Relaxed structures from a DFT study of interstitial O near the interface of amorphous HfO2 on monolayer MoS2

They can include metastable forms and reference structures, such as a clean host or a free molecule. Learned potentials proposed many of the starting structures, and made any amorphous part.

A periodic cell (H8Hf46Mo16O97S32, charge -2), relaxed in r2SCAN+rVV10:
199
Lattice="12.6898 0 0 0 10.9897 0 0 0 19.6023" pbc="T T T"
S 1.361 1.266 1.541
S 4.505 1.27 1.54
S 7.682 1.266 1.498
S 10.885 1.275 1.53
S 6.087 4.015 1.511
S 9.298 4.007 1.503
S 12.479 4.01 1.532
S 1.368 6.757 1.54
S 7.684 6.764 1.497
S 10.892 6.752 1.491
S 2.947 9.519 1.538
S 6.093 9.512 1.54
S 9.293 9.528 1.521
S 12.486 9.513 1.501
S 2.928 4.008 1.571
S 4.491 6.772 1.559
Mo 7.694 3.105 3.049
Mo 9.283 5.853 3.042
Mo 10.892 8.587 3.044
Mo 12.463 0.339 3.083
Mo 2.932 0.351 3.111
Mo 6.105 0.354 3.085
Mo 9.274 0.364 3.065
Mo 1.35 3.089 3.12
Mo 4.526 3.097 3.105
Mo 10.879 3.112 3.082
Mo 2.938 5.844 3.12
Mo 6.11 5.85 3.07
Mo 12.464 5.845 3.084
Mo 1.361 8.591 3.086
Mo 4.524 8.598 3.109
Mo 7.691 8.59 3.061
S 7.691 1.284 4.625
S 10.851 1.27 4.628
S 6.132 4.023 4.628
S 9.273 4.034 4.611
S 7.706 6.765 4.613
S 10.853 6.763 4.604
S 9.294 9.488 4.578
S 12.458 9.489 4.622
S 1.326 1.245 4.657
S 4.529 1.264 4.662
S 2.95 4.008 4.683
S 12.449 4.027 4.658
S 1.349 6.764 4.663
S 4.546 6.76 4.659
S 2.934 9.501 4.663
S 6.128 9.51 4.653
H 8.779 10.095 6.691
H 8.927 3.439 7.106
O 2.411 1.926 7.172
H 11.153 7.351 7.187
O 9.116 10.748 7.308
H 6.305 5.445 7.435
O 12.082 7.45 7.429
O 11.931 10.648 7.37
Hf 10.702 1.164 7.491
O 12.104 2.493 7.535
O 6.686 6.338 7.526
O 3.594 6.627 7.536
O 1.579 4.652 7.637
O 4.357 9.648 7.584
O 5.316 3.887 7.71
O 8.896 2.84 7.87
O 1.886 9.672 7.898
Hf 3.096 0.35 8.15
O 5.133 1.084 8.099
Hf 3.596 4.75 8.21
O 11.023 4.964 8.306
Hf 1.14 2.731 8.472
O 7.443 9.028 8.462
Hf 12.643 9.214 8.488
Hf 0.118 5.753 8.579
Hf 3.289 8.185 8.65
Hf 6.535 2.58 8.655
Hf 5.821 10.25 8.898
O 1.317 7.432 9.045
O 7.373 0.708 9.223
Hf 7.167 7.099 9.247
O 10.246 0.805 9.334
O 9.105 6.471 9.351
O 10.665 8.924 9.412
Hf 8.979 10.101 9.39
O 1.428 1 9.478
O 3.036 3.219 9.524
O 7.431 4.429 9.513
Hf 9.57 4.462 9.558
O 5.237 8.01 9.594
O 3.837 10.602 9.903
O 0.683 4.211 10.038
O 3.618 5.601 10.057
O 12.142 6.511 10.392
O 0.554 9.607 10.401
O 5.836 2.565 10.505
O 11.056 3.251 10.557
O 3.054 8.162 10.843
O 8.424 8.546 10.801
Hf 10.185 7.401 10.92
O 6.151 10.283 10.919
O 8.382 2.707 11.014
O 6.544 6.251 11.081
Hf 10.119 1.634 11.219
Hf 0.931 7.784 11.206
O 8.745 10.984 11.289
Hf 0.937 0.452 11.413
Hf 2.745 4.039 11.354
O 10.194 5.379 11.363
Hf 4.603 6.808 11.354
Hf 6.929 1.084 11.505
Hf 6.816 4.196 11.525
O 11.631 0.456 11.692
Hf 12.125 4.689 11.687
Hf 4.199 10.045 11.764
O 1.448 5.621 11.95
O 1.779 2.324 11.992
O 11.635 8.214 12.105
O 4.796 4.477 12.158
O 2.335 10.392 12.426
O 5.263 8.484 12.518
O 4.891 0.687 12.712
Hf 8.176 9.358 12.707
O 8.188 4.737 13.011
O 9.211 7.444 12.96
O 6.786 2.583 13.073
O 1.464 8.07 13.068
O 9.863 1.811 13.248
O 3.677 6.578 13.194
O 7.311 0.043 13.354
O 12.338 3.598 13.385
O 9.946 9.819 13.41
O 0.474 0.639 13.476
O 2.729 4.05 13.621
O 12.186 6.178 13.634
Hf 11.206 0.328 13.921
Hf 1.743 6.189 14.02
Hf 11.036 7.969 14.04
Hf 1.413 2.436 14.163
Hf 8.563 3.09 14.25
O 6.003 5.979 14.166
Hf 5.883 0.99 14.44
Hf 4.575 4.522 14.368
Hf 8.04 6.349 14.361
Hf 4.947 7.751 14.393
O 7.143 8.389 14.403
Hf 1.58 9.732 14.364
O 12.214 9.535 14.641
O 3.522 9.148 14.832
O 2.289 0.647 15.002
O 4.758 2.583 15.112
O 9.996 6.212 15.101
Hf 11.609 4.824 15.18
O 0.964 4.734 15.373
O 1.411 7.663 15.385
O 7.516 1.894 15.509
O 10.229 3.308 15.466
O 7.864 4.596 15.5
O 3.477 5.916 15.485
O 0.009 1.94 15.58
O 10.399 0.6 15.719
O 5.644 10.419 15.657
O 9.839 8.774 15.823
O 2.37 2.781 16.212
O 11.972 6.676 16.366
O 5.25 7.879 16.399
O 7.842 6.991 16.452
Hf 7.113 8.984 16.53
O 5.321 4.557 16.605
O 1.63 9.808 16.68
Hf 3.889 9.68 16.828
Hf 1.387 0.874 16.903
Hf 11.296 2.177 17.049
O 8.116 10.642 17.017
Hf 4.274 2.636 17.135
Hf 10.143 7.207 17.057
O 11.851 4.191 17.195
Hf 0.82 7.865 17.203
Hf 1.26 4.128 17.323
Hf 7.22 5.137 17.298
Hf 10.311 10.295 17.255
O 12.12 0.263 17.542
O 3.392 0.656 17.536
Hf 7.771 1.643 17.463
Hf 3.838 6.154 17.451
O 3.094 8.066 17.815
O 5.849 1.678 17.933
O 1.642 6.082 17.858
O 11.559 8.587 17.879
O 9.753 1.323 18.133
O 7.889 3.522 18.133
O 3.311 4.191 18.122
O 5.688 9.581 18.106
O 0.641 2.389 18.173
O 9.185 5.766 18.235
O 8.888 8.62 18.184
H 5.862 10.479 18.432
O 5.723 6.207 18.516
H 9.582 4.953 18.568
H 5.918 7.075 18.892
H 8.758 8.474 19.125

A periodic cell (H8Hf46Mo16O97S32, charge -1, net moment 1 μB), relaxed in r2SCAN+rVV10:
199
Lattice="12.6898 0 0 0 10.9897 0 0 0 19.6023" pbc="T T T"
S 1.367 1.352 1.54
S 4.513 1.357 1.54
S 7.688 1.353 1.501
S 10.891 1.362 1.533
S 6.097 4.098 1.515
S 9.305 4.087 1.51
S 12.483 4.092 1.532
S 1.373 6.842 1.533
S 7.69 6.847 1.494
S 10.895 6.833 1.487
S 2.955 9.607 1.534
S 6.101 9.604 1.538
S 9.301 9.62 1.512
S 12.492 9.6 1.496
S 2.937 4.095 1.57
S 4.501 6.861 1.556
Mo 9.288 5.936 3.042
Mo 10.898 8.672 3.035
Mo 2.939 0.438 3.107
Mo 6.112 0.441 3.086
Mo 9.281 0.449 3.066
Mo 12.468 0.423 3.081
Mo 1.357 3.176 3.118
Mo 4.534 3.184 3.104
Mo 7.7 3.189 3.055
Mo 10.886 3.195 3.089
Mo 2.946 5.931 3.115
Mo 6.116 5.936 3.069
Mo 12.47 5.929 3.079
Mo 1.367 8.676 3.079
Mo 4.532 8.687 3.104
Mo 7.699 8.677 3.054
S 10.859 1.349 4.637
S 7.698 1.367 4.629
S 6.137 4.111 4.63
S 9.28 4.119 4.617
S 10.86 6.849 4.597
S 7.712 6.854 4.61
S 6.136 9.595 4.649
S 9.301 9.571 4.571
S 12.464 9.57 4.614
S 1.332 1.33 4.652
S 4.535 1.35 4.661
S 2.958 4.097 4.68
S 12.458 4.114 4.658
S 4.552 6.85 4.654
S 1.356 6.851 4.656
S 2.939 9.588 4.657
H 8.827 10.111 6.697
H 8.998 3.407 7.103
H 11.195 7.349 7.125
O 2.437 1.909 7.166
O 9.14 10.759 7.334
H 6.321 5.416 7.444
O 12.111 7.447 7.414
O 11.946 10.653 7.372
Hf 10.718 1.174 7.525
O 12.125 2.497 7.54
O 3.612 6.618 7.525
O 1.597 4.64 7.626
O 6.694 6.31 7.551
O 4.376 9.629 7.59
O 5.335 3.87 7.711
O 8.964 2.819 7.875
O 1.9 9.655 7.903
Hf 3.117 0.329 8.136
O 5.153 1.064 8.098
Hf 3.615 4.743 8.188
O 11.034 4.964 8.294
Hf 1.165 2.721 8.455
O 7.463 9.027 8.464
Hf 12.651 9.212 8.469
Hf 0.132 5.742 8.555
Hf 3.305 8.168 8.646
Hf 6.543 2.558 8.655
Hf 5.84 10.24 8.898
O 1.33 7.415 9.046
O 7.401 0.702 9.241
Hf 7.177 7.11 9.245
O 10.31 0.774 9.384
O 9.103 6.45 9.356
O 10.676 8.901 9.411
Hf 9.001 10.094 9.401
O 1.457 0.99 9.476
O 3.055 3.209 9.513
O 7.466 4.353 9.521
Hf 9.589 4.446 9.541
O 5.247 8.007 9.603
O 3.844 10.601 9.905
O 0.689 4.199 10.019
O 3.62 5.595 10.041
O 12.15 6.496 10.378
O 0.547 9.603 10.396
O 5.851 2.539 10.512
O 11.056 3.232 10.557
O 3.06 8.141 10.844
O 8.439 8.537 10.81
Hf 10.192 7.386 10.909
O 6.17 10.271 10.917
O 8.404 2.666 11.09
O 6.551 6.218 11.058
Hf 0.934 7.772 11.175
Hf 10.145 1.614 11.263
Hf 2.759 4.032 11.324
O 8.78 10.965 11.308
Hf 1.016 0.435 11.395
O 10.204 5.366 11.358
Hf 4.612 6.782 11.35
Hf 6.947 1.066 11.514
Hf 6.827 4.171 11.523
Hf 12.126 4.681 11.655
O 11.737 0.528 11.814
Hf 4.22 10.015 11.75
O 1.448 5.596 11.939
O 1.774 2.333 12.003
O 4.796 4.471 12.146
O 11.643 8.191 12.108
O 2.343 10.326 12.425
O 5.288 8.459 12.505
O 4.891 0.642 12.726
Hf 8.207 9.35 12.72
O 8.189 4.718 13.016
O 9.221 7.434 12.969
O 6.76 2.569 13.095
O 1.463 8.003 13.057
O 3.687 6.573 13.205
O 9.874 1.773 13.295
O 7.326 0.029 13.362
O 12.306 3.568 13.368
O 9.971 9.824 13.444
O 0.547 0.626 13.512
O 2.727 4.063 13.607
O 12.18 6.146 13.645
Hf 11.218 0.332 14.024
Hf 1.746 6.133 14.005
Hf 11.03 7.95 14.036
Hf 1.325 2.577 14.141
O 6 5.96 14.174
Hf 8.537 3.058 14.252
Hf 5.886 0.949 14.448
Hf 4.586 4.494 14.365
Hf 8.038 6.324 14.363
Hf 4.977 7.741 14.379
O 7.152 8.362 14.407
Hf 1.583 9.573 14.353
O 12.22 9.511 14.651
O 3.527 9.127 14.839
O 2.126 0.629 14.851
O 4.711 2.53 15.083
O 9.985 6.201 15.11
Hf 11.565 4.812 15.193
O 0.931 4.626 15.333
O 1.404 7.602 15.382
O 12.599 1.837 15.537
O 7.497 1.864 15.532
O 10.204 3.288 15.478
O 7.852 4.567 15.498
O 3.436 5.835 15.486
O 5.649 10.36 15.651
O 10.317 0.56 15.768
O 9.826 8.753 15.853
O 2.297 2.702 16.175
O 11.966 6.628 16.377
O 5.233 7.829 16.395
O 7.83 6.959 16.459
Hf 7.101 8.943 16.545
O 5.302 4.505 16.576
O 1.607 9.764 16.64
Hf 3.885 9.604 16.838
Hf 1.291 0.826 16.866
Hf 11.236 2.15 17.063
Hf 4.241 2.583 17.094
Hf 10.132 7.175 17.074
O 8.08 10.599 17.082
O 11.834 4.154 17.191
Hf 0.803 7.819 17.212
Hf 1.234 4.074 17.316
Hf 7.2 5.099 17.298
Hf 10.264 10.251 17.308
O 3.349 0.6 17.379
Hf 3.808 6.09 17.44
O 12.079 0.217 17.543
Hf 7.729 1.607 17.49
O 1.615 6.023 17.841
O 3.056 8.007 17.806
O 5.792 1.635 17.918
O 11.556 8.542 17.892
O 0.597 2.328 18.142
O 7.845 3.485 18.145
O 3.273 4.121 18.084
O 5.66 9.518 18.114
O 9.72 1.306 18.161
O 9.164 5.72 18.221
O 8.887 8.571 18.215
O 5.684 6.135 18.505
H 5.845 10.402 18.47
H 9.553 4.928 18.609
H 5.873 6.975 18.941
H 8.744 8.396 19.15

A periodic cell (H8Hf46Mo16O97S32), relaxed in r2SCAN+rVV10:
199
Lattice="12.6898 0 0 0 10.9897 0 0 0 19.6023" pbc="T T T"
S 1.376 1.437 1.537
S 4.523 1.443 1.536
S 7.696 1.438 1.502
S 10.899 1.447 1.533
S 6.109 4.178 1.517
S 9.313 4.165 1.515
S 12.489 4.172 1.529
S 1.381 6.925 1.524
S 7.698 6.927 1.49
S 10.9 6.912 1.48
S 2.965 9.693 1.526
S 6.111 9.693 1.533
S 9.31 9.708 1.5
S 12.501 9.685 1.486
S 2.949 4.18 1.563
S 4.513 6.949 1.551
Mo 9.296 6.017 3.04
Mo 7.709 8.762 3.045
Mo 10.905 8.755 3.023
Mo 2.948 0.523 3.101
Mo 6.122 0.526 3.085
Mo 9.29 0.532 3.063
Mo 12.476 0.506 3.076
Mo 1.367 3.26 3.112
Mo 4.543 3.268 3.101
Mo 7.709 3.271 3.059
Mo 10.895 3.275 3.092
Mo 2.955 6.017 3.107
Mo 6.125 6.019 3.067
Mo 12.478 6.012 3.071
Mo 1.377 8.76 3.068
Mo 4.542 8.774 3.097
S 1.34 1.415 4.643
S 7.707 1.447 4.63
S 10.868 1.425 4.641
S 6.143 4.197 4.63
S 9.29 4.202 4.621
S 1.366 6.935 4.646
S 4.559 6.937 4.648
S 7.719 6.939 4.606
S 10.868 6.934 4.587
S 12.473 9.649 4.602
S 2.947 9.674 4.649
S 6.147 9.677 4.643
S 9.311 9.651 4.561
S 4.543 1.434 4.657
S 2.968 4.183 4.673
S 12.469 4.199 4.655
H 8.866 10.12 6.7
H 9.04 3.375 7.112
H 11.227 7.331 7.071
O 2.462 1.885 7.162
H 6.335 5.386 7.441
O 12.13 7.426 7.399
O 11.96 10.644 7.364
O 9.161 10.759 7.356
O 12.143 2.49 7.539
O 3.628 6.598 7.52
Hf 10.738 1.167 7.551
O 1.613 4.62 7.617
O 6.696 6.283 7.563
O 4.393 9.605 7.599
O 5.351 3.845 7.712
O 8.999 2.793 7.889
O 1.913 9.634 7.91
Hf 3.141 0.303 8.123
O 5.178 1.036 8.098
Hf 3.632 4.725 8.171
O 11.044 4.94 8.305
Hf 1.187 2.704 8.436
Hf 12.657 9.196 8.444
Hf 0.141 5.721 8.534
O 7.479 9.012 8.468
Hf 6.558 2.532 8.648
Hf 3.317 8.144 8.641
Hf 5.86 10.219 8.902
O 1.335 7.396 9.044
Hf 7.183 7.098 9.241
O 7.431 0.684 9.258
O 10.379 0.734 9.426
O 9.1 6.414 9.363
O 10.685 8.866 9.402
Hf 9.024 10.076 9.406
O 1.474 0.975 9.476
O 3.073 3.184 9.506
O 7.485 4.302 9.529
Hf 9.598 4.41 9.545
O 5.254 7.995 9.612
O 3.847 10.597 9.91
O 0.706 4.18 10.005
O 3.623 5.575 10.032
O 12.158 6.475 10.368
O 0.524 9.6 10.387
O 5.876 2.508 10.516
O 11.078 3.198 10.566
O 3.061 8.112 10.84
O 8.451 8.52 10.812
Hf 10.195 7.361 10.895
O 6.183 10.262 10.923
O 6.553 6.187 11.047
O 8.453 2.636 11.119
Hf 0.931 7.762 11.142
Hf 10.192 1.579 11.302
Hf 2.766 4.015 11.297
Hf 4.617 6.755 11.348
O 8.82 10.94 11.322
Hf 1.073 0.415 11.369
O 10.213 5.341 11.358
Hf 6.986 1.047 11.508
Hf 6.833 4.146 11.519
Hf 12.129 4.668 11.626
Hf 4.232 9.987 11.743
O 1.445 5.561 11.933
O 11.856 0.602 11.987
O 1.756 2.331 12.025
O 4.797 4.454 12.144
O 11.642 8.169 12.107
O 2.33 10.249 12.409
O 5.308 8.435 12.492
Hf 8.216 9.329 12.724
O 4.858 0.597 12.755
O 8.185 4.697 13.022
O 9.221 7.415 12.973
O 1.46 7.922 13.041
O 6.758 2.539 13.095
O 3.699 6.562 13.218
O 9.869 1.733 13.331
O 7.325 0.005 13.356
O 12.263 3.57 13.37
O 9.97 9.818 13.474
O 0.716 0.591 13.633
O 2.721 4.069 13.6
O 12.176 6.135 13.67
Hf 1.748 6.083 13.992
Hf 11.012 7.933 14.028
Hf 11.209 0.321 14.103
Hf 1.27 2.695 14.128
O 5.997 5.948 14.184
Hf 8.519 3.031 14.256
Hf 1.579 9.406 14.35
Hf 5.887 0.915 14.445
Hf 4.593 4.481 14.37
Hf 8.033 6.301 14.37
Hf 5.001 7.739 14.368
O 7.156 8.339 14.412
O 1.856 0.593 14.607
O 12.221 9.495 14.637
O 3.532 9.127 14.831
O 4.679 2.494 15.054
O 9.975 6.2 15.124
Hf 11.53 4.812 15.21
O 0.907 4.577 15.32
O 1.395 7.545 15.386
O 7.482 1.839 15.545
O 12.525 1.777 15.505
O 10.182 3.277 15.491
O 7.84 4.545 15.5
O 3.399 5.774 15.489
O 5.656 10.315 15.647
O 10.249 0.532 15.801
O 9.821 8.741 15.883
O 2.231 2.619 16.124
O 11.961 6.588 16.411
O 5.211 7.794 16.39
O 7.817 6.936 16.47
O 5.284 4.469 16.552
Hf 7.083 8.912 16.564
O 1.578 9.736 16.594
Hf 1.212 0.794 16.849
Hf 3.875 9.563 16.839
Hf 11.179 2.133 17.069
Hf 4.214 2.531 17.056
Hf 10.123 7.156 17.097
O 8.051 10.565 17.134
O 11.825 4.117 17.192
Hf 0.786 7.782 17.233
O 3.304 0.561 17.268
Hf 1.217 4.027 17.314
Hf 7.18 5.072 17.302
Hf 3.782 6.047 17.433
Hf 10.221 10.219 17.354
O 12.04 0.188 17.538
Hf 7.691 1.58 17.508
O 1.598 5.975 17.84
O 3.016 7.971 17.787
O 5.743 1.596 17.898
O 11.557 8.517 17.91
O 3.24 4.057 18.042
O 0.578 2.277 18.129
O 5.629 9.472 18.12
O 9.69 1.297 18.18
O 7.802 3.455 18.154
O 9.146 5.682 18.209
O 8.887 8.536 18.247
O 5.647 6.077 18.496
H 5.822 10.338 18.51
H 9.529 4.914 18.65
H 5.829 6.875 19.008
H 8.733 8.346 19.178

A periodic cell (H8Hf46Mo16O97S32, charge -2), relaxed in r2SCAN+rVV10:
199
Lattice="12.6898 0 0 0 10.9897 0 0 0 19.6023" pbc="T T T"
S 1.407 1.245 1.54
S 7.713 1.247 1.49
S 4.542 1.252 1.546
S 10.927 1.253 1.514
S 6.121 3.998 1.514
S 9.334 3.988 1.492
S 12.524 3.99 1.52
S 1.412 6.74 1.537
S 7.718 6.744 1.496
S 10.931 6.731 1.48
S 2.99 9.501 1.545
S 6.129 9.492 1.548
S 9.33 9.501 1.512
S 12.531 9.493 1.494
S 2.97 3.99 1.574
S 4.531 6.753 1.567
Mo 9.311 0.342 3.047
Mo 7.733 3.085 3.043
Mo 9.322 5.832 3.034
Mo 10.935 8.565 3.032
Mo 2.971 0.332 3.118
Mo 6.143 0.337 3.088
Mo 12.504 0.319 3.075
Mo 1.388 3.069 3.116
Mo 4.564 3.079 3.11
Mo 10.918 3.093 3.067
Mo 2.975 5.824 3.124
Mo 6.149 5.83 3.076
Mo 12.503 5.825 3.073
Mo 1.4 8.571 3.086
Mo 4.562 8.577 3.117
Mo 7.731 8.568 3.062
S 10.884 1.249 4.604
S 7.737 1.266 4.616
S 6.175 4 4.632
S 9.318 4.012 4.602
S 12.484 4.009 4.644
S 7.752 6.743 4.613
S 10.895 6.742 4.594
S 9.341 9.469 4.565
S 12.495 9.472 4.616
S 1.361 1.227 4.66
S 4.568 1.247 4.67
S 2.983 3.988 4.686
S 1.381 6.744 4.661
S 4.583 6.736 4.666
S 2.969 9.481 4.671
S 6.17 9.492 4.657
H 8.853 10.041 6.648
H 8.822 3.483 7.11
O 2.346 1.976 7.238
H 11.123 7.495 7.153
O 11.99 2.557 7.331
O 9.064 10.745 7.266
O 11.867 10.65 7.307
Hf 10.656 1.159 7.433
H 6.237 5.456 7.384
O 12.048 7.548 7.42
O 6.66 6.327 7.481
O 3.558 6.643 7.546
O 1.516 4.745 7.594
O 5.251 3.887 7.729
O 4.234 9.783 7.785
O 8.775 2.887 7.875
O 1.846 9.765 7.97
O 5.064 1.101 8.234
Hf 3.525 4.75 8.239
O 10.955 4.985 8.291
Hf 3.013 0.492 8.351
Hf 0.951 2.816 8.402
O 7.497 8.964 8.431
Hf 0.044 5.814 8.549
Hf 12.625 9.296 8.509
Hf 3.211 8.2 8.636
Hf 6.5 2.605 8.658
Hf 5.913 10.207 8.79
O 1.27 7.474 9.05
O 7.372 0.696 9.166
Hf 7.146 6.996 9.245
O 10.203 0.812 9.282
O 0.92 1.136 9.42
O 9.098 6.489 9.358
O 10.652 8.931 9.432
Hf 8.991 10.082 9.364
O 2.912 3.259 9.534
O 7.368 4.55 9.526
O 5.25 8.048 9.532
Hf 9.531 4.451 9.56
O 0.526 4.276 9.919
O 3.683 5.616 10.096
O 3.108 0.16 10.317
O 12.114 6.548 10.4
O 0.534 9.625 10.428
O 5.809 2.6 10.5
O 11.015 3.233 10.552
O 5.763 10.49 10.727
O 3.039 8.299 10.778
O 8.383 8.55 10.814
O 8.35 2.713 10.903
Hf 10.167 7.399 10.929
O 6.489 6.285 11.136
Hf 10.11 1.593 11.18
Hf 0.882 7.829 11.22
Hf 4.591 6.986 11.314
O 8.664 10.973 11.253
Hf 0.952 0.521 11.382
Hf 2.863 4.05 11.42
O 10.183 5.377 11.353
Hf 6.879 1.082 11.452
Hf 6.803 4.203 11.544
O 11.561 0.352 11.631
Hf 12.122 4.685 11.633
Hf 3.985 10.225 11.835
O 1.451 5.565 11.927
O 1.846 2.394 11.988
O 11.629 8.224 12.113
O 4.835 4.328 12.258
O 5.187 8.631 12.514
O 2.141 10.352 12.607
Hf 8.198 9.337 12.721
O 4.768 0.759 12.813
O 6.848 2.519 13.037
O 8.185 4.729 13.012
O 9.232 7.427 12.965
O 3.723 6.577 13.144
O 1.502 7.988 13.077
O 9.836 1.815 13.205
O 7.176 10.95 13.249
O 0.314 1.003 13.322
O 12.319 3.691 13.392
O 9.929 9.834 13.413
O 2.734 4.102 13.668
O 12.213 6.234 13.704
Hf 11.204 0.37 13.89
Hf 1.753 6.14 14.01
Hf 11.035 7.982 14.043
Hf 1.357 2.512 14.169
Hf 8.575 3.082 14.246
O 6.014 5.985 14.195
Hf 4.597 4.516 14.406
Hf 8.05 6.336 14.37
Hf 4.979 7.769 14.362
O 7.157 8.369 14.39
Hf 5.897 0.972 14.454
Hf 1.589 9.584 14.465
O 12.23 9.593 14.568
O 3.533 9.105 14.9
O 2.068 0.571 14.981
O 4.775 2.564 15.129
O 10.008 6.214 15.117
Hf 11.613 4.825 15.199
O 0.968 4.69 15.39
O 1.379 7.611 15.427
O 7.536 1.868 15.493
O 10.224 3.306 15.466
O 7.857 4.584 15.499
O 3.482 5.93 15.48
O 12.677 1.983 15.616
O 10.394 0.603 15.707
O 5.653 10.397 15.664
O 9.893 8.758 15.815
O 2.376 2.724 16.214
O 5.274 7.869 16.391
O 11.979 6.612 16.459
O 7.859 6.981 16.454
Hf 7.112 8.963 16.538
O 5.32 4.546 16.611
O 1.637 9.74 16.764
Hf 1.362 0.825 16.893
Hf 3.909 9.615 16.88
O 8.121 10.626 16.977
Hf 11.284 2.168 17.059
Hf 4.269 2.578 17.14
Hf 10.153 7.193 17.078
O 11.846 4.16 17.224
Hf 10.311 10.286 17.239
Hf 1.258 4.066 17.338
Hf 7.226 5.124 17.301
Hf 0.823 7.802 17.266
O 12.11 0.239 17.527
O 3.4 0.613 17.497
Hf 7.779 1.619 17.456
Hf 3.843 6.093 17.455
O 5.861 1.634 17.935
O 1.659 6.018 17.886
O 3.128 8 17.861
O 11.563 8.57 17.901
O 9.741 1.284 18.144
O 7.891 3.501 18.119
O 3.32 4.131 18.125
O 5.714 9.561 18.13
O 0.648 2.345 18.199
O 9.182 5.75 18.245
O 8.885 8.619 18.173
H 5.882 10.468 18.438
O 5.731 6.184 18.519
H 9.587 4.942 18.581
H 5.913 7.051 18.902
H 8.761 8.511 19.121
